Calculated properties

Cs2CuBr7 [I4/mmm] by r2SCAN+rVV10 -> compression modulus 17 GPa
hexagonal Cs$_2$Mo$_3$O$_9$(TeO$_3$) [P6$_3$] by DFT (r2SCAN) -> bandgap pressure coefficient α$_P$ -37.6 meV/GPa, calculated slope of E$_g$ versus the natural logarithm of volume 1.61 eV, calculated direct band gap deformation potential ∂E$_g$,dir/∂ln V 1.48 eV, hydrostatic bulk modulus 42.7 GPa
rhombohedral GdHIF [R-3m] by r2SCAN+rVV10 -> atomic volume 18.9 A^3/atom
orthorhombic Zr$_3$RuIr$_2$ [Cmmm] by DFT (r2SCAN) -> colour parameter L* 77, colour parameter a* 2, b* value 3, C*$_{ab}$ 4
cubic Zr$_6$RhAu [Pm-3] by DFT (r2SCAN) (remark: elastically unstable) -> ρ 8.61 g/cm^3
tetragonal Co$_4$CuAl$_5$ [P4/mmm] by DFT (r2SCAN) -> distance between the nearest cobalt and aluminum atoms 2.44 angstrom, distance between the nearest copper and aluminum atoms 2.56 angstrom
monoclinic CaAgVO$_4$ [P2$_1$/m] by DFT (r2SCAN) (remark: elastically unstable) -> ρ 3.59 g/cm^3
Sc2Cu4Zn5 [Fmmm] by DFT (r2SCAN) -> Sc 3d orbital occupancy per atom 2.1, mean energy of the filled scandium 3d states measured from the Fermi level -1.79 eV, Cu 3d orbital occupancy per atom 9.8, mean energy of the filled copper 3d states measured from the Fermi level -3.34 eV, Zn 3d orbital occupancy per atom 10, mean energy of the filled zinc 3d states measured from the Fermi level -7.54 eV